Computed values

| crystal | symmetry | system | functional | remark | CBM effective mass [m_e] |
|---|---|---|---|---|---|
| C<sub>4</sub>H<sub>6</sub>AuF<sub>6</sub>N<sub>2</sub>P | Pa-3, cubic | uniaxial strain ∥ [110]: +2%, transverse dimensions constant | rVV10 | doubtful: the cells may differ in a second way, such as a distortion that only some of them made, so their differences needn't come from the stated change | 2.10 |
| Tl<sub>2</sub>GeSe<sub>3</sub> | P-1, triclinic | - | HSE06 | doubtful | 0.42 |
| C<sub>4</sub>H<sub>10</sub>N<sub>4</sub>Se<sub>2</sub> | P-1, triclinic | at 4 gigapascals | TASK | - | 2.17 |
| CaF<sub>2</sub> (calcium fluoride) | Fm-3m, cubic | +3% equibiaxial strain in (110) | HSE06 | - | 0.55 |
| K<sub>5</sub>CuBi<sub>2</sub> | R-3m, rhombohedral | - | HSE06 | - | 0.14 |
| Ag2CuPO4 | P1 | -0.8% uniaxial strain along [001] | HSE06 | - | 0.63 |
| HfZr2SSe5 | P3m1 | - | LDA | - | 0.47 |
| SrGaSiH | P3m1 | +2.4% biaxial strain in the (10-10) plane, other dimensions held | HSE06 | doubtful: two programs disagree under PBEsol | 0.26 |